First-principles data

crystal & space group & case & method & remark & result \\
\hline
rutile TiO2 & P42/mnm & N on O's site & HSE06 & an unsure finite-size correction; the host's gap is unsure; not checked against measurements & ε(+5/+4) − E_v 1.31 eV; E_c − ε(+5/+4) 2.09 eV \\
cubic AlSb & - & H_Sb defect, BTE-RTA, T = 300 K, n_def = 1 × 10^20 cm^-3, charge q = -2, H relaxed into a vacancy–H_i-like complex, phonon–electron scattering omitted & HSE06 (partly with r2SCAN force constants) + T-matrix and Boltzmann transport & the same calculation in r2SCAN missed its lab check on dopants that give free carriers; the defect's scattering is probably a little low; from a small supercell, whose images affect the defect strongly; rough, as an atom is too loosely held to be harmonic & phonon frequency f_50 at 50% of the accumulated κ_ph 2.1 THz; MFP below which phonons contribute 50% of the lattice thermal conductivity 18 nm \\
m-HfO2 & - & Sr_Hf defect, total magnetization (μB): 2 for q = +2, 1 for q = +1, metastable minimum for q = +1 & DD-r2SCAN & - & mass-weighted displacement ΔQ between charge states +2 and +1 3.06 amu^½ Å; max. atomic displacement, +2/+1 0.30 Å \\
the aqueous cleavage of the In-O bond of [In(OH)3-OSi(OH)3]⁻ (a cluster model of a silicate of In) by HCl & - & 3 further explicit waters, etchant at 1 mol/L, its parts already together, a path on which the metal first binds the new group & ωB97M-V/SMD//B3LYP-D4 & this method missed its lab check; includes the metal's uptake of water; the metal may hold too few waters; forms with a further bridge, which can be much lower, were left out & Gibbs free energy change from the separated reactants to the product complex at 25 °C -60.1 kJ/mol \\
HfZrO4 & Pc & O_i defect, polar orthorhombic phase, Hf and Zr in alternate (001) planes, charge +1, spin 1/2, about C1 symmetry, nucleus: O with 2 Hf at 2.06 to 2.10 Å and 1 Zr at 2.19 Å, 3.4 Å from the atom with the most spin & HSE06 & this charge is never the stable one & ¹⁷O principal hyperfine coupling constant (smallest in magnitude) -0.67 MHz; intermediate-magnitude principal value of the ¹⁷O hyperfine tensor -0.72 MHz; oxygen-17 hyperfine interaction tensor eigenvalue farthest from zero -12.5 MHz; core-polarisation term of the isotropic ¹⁷O HFCC 3.11 MHz \\
Si2=N• dangling bond near the Si3N4/polar Al0.25Ga0.75N interfaces & - & 3.3 Å into the amorphous Si3N4 from interface 1, the metal face, (0001), of Al0.25Ga0.75N against Si3N4, total charge 0, reaction: N• + H2 → N-H + H & r2SCAN & one path at one site in one model; not checked against measurements & energy change from the isolated neutral dangling bond and gaseous H2 to the initial state 0.45 eV; energy at the top of the minimum-energy path relative to the unreacted neutral dangling bond and isolated H2 0.65 eV; final-state energy, E_FS, with the bare neutral dangling bond and H2 in the gas phase as the energy zero -0.05 eV; reaction energy at infinite separation of reactants and products -0.05 eV \\
originally adsorbate-free Si(100) with buckled dimer rows in p(2×2) order, with 3.4 HF nm⁻² added by adsorption & - & in-plane supercell area: 1.18 nm2 & RPBE//r2SCAN+rVV10 & r2SCAN+rVV10 missed its lab check on level shifts & vacuum level shift relative to the unmodified surface, referenced to the electrostatic potential deep in the slab 0.41 eV \\
A15 Zr3Au & Pm-3n & r2SCAN structure & LAK + Boltzmann transport with a constant mean free path & the same calculation in r2SCAN missed its lab check; the mean Hall coefficient's sign depends on the scattering that is assumed & weak-field ordinary Hall coefficient at 295 K -0.305 ×10⁻¹⁰ m³/C \\